gaseous Cr(iPr-fmd)3, iPr-fmd: N,N'-diisopropylformamidinato by PBE0-D3(BJ) → shortest Cr-N distance (centre to ligand) 2.043 Å, longest Cr-N distance (centre to ligand) 2.064 Å, intrinsic atomic orbital charge on the central Cr 1.33 e, Bader charge on the central Cr 1.78 e